Within r²SCAN+rVV10, CHF3 on the bare p(2×2)-reconstructed Si(100) surface with buckled dimers (0.85 intact molecules per nm²) is found to have a shortest nonbonded distance from adsorbate F to surface Si of 3.39 Å, a largest change in C-F bond length on adsorption of 0.007 Å and a largest change in C-H bond length on adsorption of -0.001 Å.
octafluorocyclobutane adsorbed on bare CoSi2(111), ending in a Si-Co-Si trilayer (0.91 intact molecules per nm²) was studied in r²SCAN+rVV10, where its shortest nonbonded distance from adsorbate F to surface Si equals 3.47 Å.
CH3F adsorbed on the α-quartz SiO2 (0001) surface (9.7 geminal silanols nm⁻²) (0.70 intact molecules per nm²) was studied in r²SCAN+rVV10, where its shortest nonbonded distance from adsorbate F to surface Si equals 3.12 Å, its largest change in C-F bond length on adsorption equals 0.012 Å and its largest change in C-H bond length on adsorption equals -0.002 Å.